Computed values

[HSE06@PBE] monoclinic HfO2 [P21/c], (001) surface, 5.2 Å film: E_vac − E_CBM = 2.25 eV; vs experiment: HfO2 (phase not stated): electron affinity = 2.7 eV
[PBEsol] stishovite (SiO2) [P42/mnm], (001) surface, 4.0 Å film: average nearest-neighbor distance ⟨dNN⟩ = 1.661 Å, film thickness measured between the outermost atomic centers = 2.948 Å, smallest interatomic separation = 1.636 Å
[PBEsol] Si2GeSn [R3m]: lattice constant a = 4.085 Å, unit-cell parameter c = 20.00 Å, ρ_calc = 4.265 g/cc, average nearest-neighbor distance ⟨dNN⟩ = 2.424 Å, smallest separation between two non-hydrogen atoms = 2.342 Å
[PBEsol] MoP [P-6m2], (11-20) surface, 9.6 Å film: DOS within ~0.2 eV of EF = 0.895 states/eV per atom
[LDA] MoSeTe [Cm], sheet, 1 layer (remark: doubtful): E_vac − E_CBM = 3.80 eV
[MACE-MPA-0+D3(BJ) (machine-learned potential)] BiSbSeTe2 [P21/m]: heat of formation = -0.25 eV atom⁻¹
[LDA] Ni3RuSi8 [Pm-3m], neutral nickel-site vacancy (V_Ni), 24-atom host supercell: DOS within ~0.4 eV of EF = 0.265 states/eV per atom
[LDA] (110)-oriented AlInN5Sc3 surface [I4mm], 8.9 Å thick film: E_vac − E_CBM = 3.39 eV